{"formula": "Mg2CdZnS4", "sg": "P-42m", "xc": "r2SCAN", "static dielectric constant": 7.5}
{"formula": "Rb2InSbTe4", "sg": "P2/m", "xc": "r2SCAN", "remark": "doubtful", "static dielectric constant": 32.8}
{"formula": "Ca2Sn3O8", "sg": "C2/m", "case": "uniaxial strain ε = +2% along [010]", "xc": "r2SCAN", "static dielectric constant": 9.2}
{"formula": "Al2Te3", "sg": "Cc", "case": "under an applied pressure of 2 GPa", "xc": "r2SCAN", "static dielectric constant": 9.7}
{"formula": "CdZn3S2Se2", "sg": "R3m", "xc": "PBEsol", "remark": "doubtful", "static dielectric constant": 10.2}
{"formula": "Ca3Ga2O6", "sg": "I4/mmm", "case": "under an applied pressure of 3 GPa", "xc": "r2SCAN", "static dielectric constant": 27.9}
{"formula": "CdGa2Se2Te2", "sg": "C2", "case": "fixed MgGa2Se2Te2 cell", "xc": "r2SCAN", "static dielectric constant": 10.8}
{"formula": "CsK4H5", "sg": "C2/m", "case": "-1.5% biaxial strain in the (001) plane", "xc": "PBEsol", "static dielectric constant": 9.2}